{"compound": "bare copper(111)", "system": "reaction Ru(dmbd)(CO)3 → Ru(dmbd)(CO)2* + CO* (Ru(dmbd)(CO)3 = tricarbonyl(2,3-dimethylbutadiene)ruthenium) at a full inhibitor layer of acetic acid (bound by AcOH → C2H3O2* + ½ H2; 6.7 per nm²), A = 1.48 nm² per cell", "method": "rev-vdW-DF2//r²SCAN+rVV10", "remark": "not checked against measurements; a product has no bond to the surface, and might desorb; a surface atom is drawn up, over an unknown barrier", "reaction energy (from the separated reactants to the adsorbed products) [eV]": 1.69}
{"compound": "gas-phase ion-pair formation e⁻ + IrCp(CO)(py) → Ir(CO)(py)⁺ + Cp⁻ + e⁻", "system": "py: pyridine", "method": "ωB97M-V//ωB97X-D3(BJ)", "remark": "not checked against measurements", "thermochemical threshold energy at 0 K [eV]": 8.22}
{"compound": "aqueous oxidation of the Si-Si bond of SiH2(OH)-SiH2PH2 (a cluster model of phosphorus-doped silicon) by HO2⁻", "system": "microsolvated by 3 additional H2O, c(etchant) = 1 mol/L, oxidation in multiple steps", "method": "ωB97M-V/C-PCM//B3LYP-D4", "remark": "this method missed its lab check", "Gibbs energy barrier at 25 °C (largest rise from the reactants or any minimum reached first) [kJ/mol]": 27.9, "log10 of the Eyring rate per bond in s⁻¹ (25 °C, 1 mol/L of etchant)": 7.9}
{"compound": "BaPd2As2", "space_group": "P4/mmm", "system": "r2SCAN structure", "method": "LAK", "mean Fermi velocity [×10⁵ m/s]": 8.27}
{"compound": "Ta", "space_group": "Im3̄m, cubic", "system": "Te_Ta at the unstable stacking fault along the 1/2[11̄1] slip path on (110)", "method": "DFT (r2SCAN)", "remark": "not checked against measurements", "segregation energy (on the site nearest the fault plane, negative if bound) [eV]": -0.325, "change in the fault energy per 1% of sites (estimated for a dilute random solution) [mJ/m²]": -0.6}
{"compound": "4H-SiC", "space_group": "P6₃mc, hexagonal", "system": "B_C–F_C pair, 4H polytype, charge +1, spin 1/2, on the quasi-cubic site of C and the quasi-cubic site of C, about C1 symmetry, nucleus: F with 2 Si at 1.84 to 1.86 Å, part of the defect, 2.54 Å from the atom with the most spin", "method": "hybrid DFT (HSE06)", "remark": "this charge is never the stable one; in a test radical the isotropic part was over 25% off the all-electron value", "principal ¹⁹F hyperfine value (smallest in size) [MHz]": 1454, "principal ¹⁹F hyperfine value (middle in size) [MHz]": 1457, "principal ¹⁹F hyperfine value (largest in size) [MHz]": 1629, "core-polarization part of the isotropic ¹⁹F hyperfine coupling [MHz]": -7.05}
{"compound": "surface reaction CH₃C(C)C(C)CH₃_ads → CH₃C(C)C(C)CH₂_ads + H_ads on single-crystal Ru(0001)", "method": "rev-vdW-DF2", "remark": "not checked against measurements", "reaction energy (each species adsorbed separately) [eV]": -0.09}
{"compound": "the gas-phase reaction Si(CH3)2(N(CH3)2)2 + cyclo[OSiH2OSiH2OSiH2] → Si(CH3)2(N(CH3)2)(OSiH2OSiH2OSiH2N(CH3)2)", "system": "second reactant: a molecular model of a siloxane ring of three Si; surface modeled: silica", "method": "transition-state theory with Eckart tunneling on ωB97M-V//ωB97X-D3(BJ)", "remark": "not checked against measurements", "log10 of the rate constant in cm³ molecule⁻¹ s⁻¹ (100 °C, high-pressure limit)": -26.1, "log10 of the rate constant in cm³ molecule⁻¹ s⁻¹ (200 °C, high-pressure limit)": -24.3, "log10 of the rate constant in cm³ molecule⁻¹ s⁻¹ (300 °C, high-pressure limit)": -23.1, "log10 of the rate constant in cm³ molecule⁻¹ s⁻¹ (400 °C, high-pressure limit)": -22.2}
{"compound": "fragmentation of gaseous Re(OH)₂ into Re(OH) and OH⁻ upon electron capture", "method": "r²SCAN-D4//ωB97X-D3(BJ)", "remark": "not checked against measurements; a ground state's spin is unsure", "thermochemical threshold energy at 0 K [eV]": 3.03}
{"compound": "H at an O vacancy site in amorphous Ga Zn oxide with Ga and Zn in the atomic ratio 1:2", "system": "EF = E_CBM, μ referenced to ½O₂ and ½H₂", "method": "hybrid DFT (HSE06)", "remark": "a learned potential made the glass; not checked against measurements; some of its traps are shallow in r2SCAN, and may ionise in a larger cell", "standard deviation over sites of the formation energy (charge -1) [eV]": 0.45}
{"compound": "TiN (100), bare", "system": "reaction Ru(dmbd)(CO)3 → Ru(CO)3* + dmbd* (Ru(dmbd)(CO)3 = tricarbonyl(2,3-dimethylbutadiene)ruthenium) at a full inhibitor layer of trimethoxy(propyl)silane (bound by Si(nPr)(OMe)3 → SiC5H13O2* + CH3O*; 1.7 per nm²), less one molecule per cell,, surface cell area 1.78 nm², p = 10 Pa", "method": "transition-state theory on rev-vdW-DF2//r²SCAN+rVV10", "remark": "not checked against measurements; an unconfirmed saddle; with estimated vibrations", "Arrhenius activation energy of the reaction from the adsorbed state (250 °C) [eV]": 1.11, "log10 of the rate constant of the reaction from the adsorbed state in s⁻¹ (250 °C)": 2.4, "log10 of the reaction probability per collision (250 °C)": -6.7}
{"compound": "TiC", "space_group": "Fm-3m", "system": "dissolved Cu, rich limits set by the pure elements or spontaneous vacancies, ignoring other compounds", "method": "optB86b-vdW on r²SCAN geometries", "remark": "not checked against measurements", "equilibrium activation energy of diffusion as an interstitial, from its most stable site (Ti-rich) [eV]": 5.13, "equilibrium activation energy of diffusion as an interstitial, from its most stable site (C-rich) [eV]": 4.27}
{"compound": "Zr(NEtMe)4 adsorbed on bare Pt(111)", "system": "adsorbed as the whole molecule, 0.60 per square nanometre", "method": "r²SCAN+rVV10", "remark": "this method missed its lab check", "adsorption energy (negative if bound) [eV]": -4.35}
{"compound": "gaseous [WF5]2", "method": "PBE0-D3(BJ)", "remark": "a ground state's spin is unsure", "dipole moment [D]": 0.00, "HOMO energy [eV]": -7.57, "calculated HOMO-LUMO gap [eV]": 3.22, "zero-point energy [kJ/mol]": 63.2, "standard entropy at 298 K [J/(mol K)]": 532, "harmonic wavenumber of the strongest infrared band [cm-1]": 705}
{"compound": "CH3CH2CH2C adsorbed on Ni/Si-terminated NiSi(010) (axes b < a < c)", "method": "rev-vdW-DF2", "net Bader charge on the adsorbate [e]": -1.46, "work function change on adsorption (one adsorbate per 1.16 nm²) [eV]": -0.32, "highest harmonic wavenumber of the adsorbate [cm-1]": 3003}
{"compound": "baddeleyite-type HfO₂", "system": "point defect Mo_Hf, ground-state configuration in each charge state", "method": "DFT (r2SCAN)", "remark": "the supercell may bias an open shell's anisotropy; not checked against measurements", "lowest principal value of the elastic dipole (positive if it expands the crystal) (charge 0) [eV]": -4.9, "middle principal value of the elastic dipole (positive if it expands the crystal) (charge 0) [eV]": -3.9, "highest principal value of the elastic dipole (positive if it expands the crystal) (charge 0) [eV]": -1.8}
{"compound": "amorphous In-Ga-Zn oxide (In:Ga:Zn = 2:1:3)", "system": "O atom (bonded to 1 In, 1 Ga and 2 Zn; 3.04 Å from the defect) at an O vacancy (charge 0; the missing O was bonded to 1 In, 2 Ga and 1 Zn; nearest metals Ga at 1.5 Å, In at 1.9 Å, Zn at 2.0 Å, Ga at 2.4 Å and In at 3.2 Å)", "method": "DFT (r2SCAN)", "remark": "not checked against measurements; a learned potential made the glass; with the core hole its sign may differ", "initial-state O 1s binding-energy shift (relative to its element's mean in the defect-free film) [eV]": 0.35, "initial-state O 1s binding-energy shift (relative to the same atom without the defect) [eV]": -0.28}
{"compound": "vacancy of S beside a vacancy of S in the same plane in free-standing monolayer MoSSe (Janus 2H)", "method": "hybrid DFT (HSE06)", "remark": "the same atoms are lower as another defect; a charge is only barely stable; such values missed their lab check", "transition level above valence band (+1/0) [eV]": 0.08, "transition level below conduction band (+1/0) [eV]": 2.03, "transition level relative to the vacuum level (+1/0) [eV]": -5.99}
{"compound": "reaction Ni(EtCp)2(g) + Si2H6(g) → NiSi2(s) + 2 cyclo[C(CCH2)CHCHCHCH](g) + 6 H2(g)", "method": "RPBE//rev-vdW-DF2", "remark": "this method missed its lab check, putting depositions too far uphill", "electronic reaction energy [eV]": 3.60, "reaction free energy with each gas at 1 bar (200 °C) [eV]": -0.83, "reaction free energy with each gas at 1 bar (300 °C) [eV]": -1.57, "reaction free energy with each gas at 1 bar (400 °C) [eV]": -2.32}
{"compound": "a single Rh adatom on one layer of pseudomorphic Cu on Rh(111)", "method": "DFT (PBEsol)", "remark": "the added element's arrangement is assumed", "distance to the nearest Cu atom (at the easiest hop's saddle) [Å]": 2.34, "height above the clean surface's outermost atom (at the easiest hop's saddle) [Å]": 1.57, "Bader charge (at the easiest hop's saddle) [e]": -0.21, "magnitude of its Hirshfeld spin moment (at the easiest hop's saddle) [μB]": 0.53}
{"compound": "ion-pair process e⁻ + W(CO)₃(PH₃) → [W(CO)₂(PH₃)]⁻ + [CO]⁺ + e⁻ (gas phase)", "method": "r²SCAN-D4//ωB97X-D3(BJ)", "remark": "not checked against measurements", "thermochemical threshold energy at 0 K [eV]": 14.89}
{"compound": "c-BN", "system": "point defect Nᵢ, charge 0, spin 1/2, about D2 symmetry, nucleus: B with 4 N at 1.56 to 1.59 Å, 2.84 Å from the atom with the most spin, mean of 4 alike", "method": "DD-PBE0 on HSE06 geometries", "isotropic ¹¹B hyperfine coupling a [MHz]": 0.64, "axial ¹¹B hyperfine coupling b (A∥ = a + 2b) [MHz]": 0.82, "quadrupole coupling eQVzz/h of ¹¹B [MHz]": -0.11, "net spin on the atom (in its Voronoi cell) [electrons]": 0.000}
{"compound": "gas-phase dissociation WCl5(NEtMe) → WCl4(NEtMe) + Cl", "method": "r²SCAN-D4//ωB97X-D3(BJ)", "remark": "not checked against measurements", "bond dissociation energy at 0 K [eV]": 2.57}
{"compound": "the reaction SiC* → C* + Si* on Ru/Si-terminated CsCl-type RuSi(110)", "method": "harmonic transition-state theory on r²SCAN+rVV10//rev-vdW-DF2", "remark": "the same calculation in rev-vdW-DF2 missed its lab check on barriers", "log10 of the forward rate constant in s⁻¹ (200 °C)": 7.3, "log10 of the forward rate constant in s⁻¹ (300 °C)": 8.3, "log10 of the forward rate constant in s⁻¹ (400 °C)": 8.9, "log10 of the backward rate constant in s⁻¹ (300 °C, per site at unit coverages)": 9.7}